Calculated properties

We ran HSE06 on r²SCAN+rVV10 geometries on antipolar orthorhombic (Pbca) ZrO2 with Al on 12.5% of the cation sites and compensating vacancies on 3.12% of the O sites, with the dopants clustered on neighbouring sites (stress-free, Zr28Al4O62 cell) (remark: not checked against measurements) and found that its calculated band gap (counting any defect levels) is 5.18 eV. We ran HSE06 on r²SCAN+rVV10 geometries on hexagonal wurtzite GaN with 2.08% anion-site As doping (stress-free, Ga48N47As cell, uniform polarization reversal through the layered hexagonal structure) and found that its calculated band gap (at the transition state) is 2.39 eV.